Computed values

At the r²SCAN level, a free-standing 3 nm thick (100) film of Mo [Im-3m] (19 atomic layers, 300 K, current along [001]) (remark: not checked against measurements) shows a ballistic conductance per unit width of 29.7 G₀/nm, a ballistic conductance normalised to cross-sectional area of 0.768 ×10¹⁵ S/m², a ballistic conductance per unit area relative to bulk of 0.624 and a conductivity normalised by its bulk value at the same constant τ of 0.413.

According to RPBE on rescaled r²SCAN geometries, a free-standing 0.46 nm thick (100) film of ZrN [Fm-3m] (2 atomic layers, 300 K, current along [001]) (remark: not checked against measurements) has a ballistic conductance per unit width of 7.31 G₀/nm, a ballistic conductance normalised to cross-sectional area of 1.23 ×10¹⁵ S/m², a ballistic conductance per unit area relative to bulk of 1.19 and a conductivity normalised by its bulk value at the same constant τ of 0.940.

According to r²SCAN, a suspended (110)-oriented film, 0.67 nm in thickness, of Rh [Fm-3m] (thickness: 5 atomic layers, top-side adsorbate: ordered H at 9.8 atoms/nm², temperature: 300 K, transport direction: [001]) (remark: not checked against measurements; magnetic here, unlike the bulk, perhaps spuriously; functionals differ widely on its moments) has a ballistic conductance per unit width of 10.2 G₀/nm, a ballistic conductance normalised to cross-sectional area of 1.18 ×10¹⁵ S/m², a ballistic conductance per unit area relative to bulk of 0.496, a conductivity normalised by its bulk value at the same constant τ of 0.266, a relative contribution of the majority spin channel to the total ballistic conductance of 60 % and a fraction of the adsorbate-free film's ballistic conductance along the same lattice direction of 0.758.

According to RPBE on rescaled r²SCAN geometries, a free-standing 0.21 nm thick (100) film of TiN [Fm-3m] (1 atomic layer, 300 K, current along [011]) (remark: not checked against measurements) has a ballistic conductance per unit width for a Fermi level shift of -0.2 eV of 2.63 G₀/nm, a ballistic conductance per unit width for a Fermi level shift of -0.1 eV of 2.96 G₀/nm, a ballistic conductance per unit width for a Fermi level shift of +0.1 eV of 2.85 G₀/nm and a ballistic conductance per unit width for a Fermi level shift of +0.2 eV of 2.72 G₀/nm.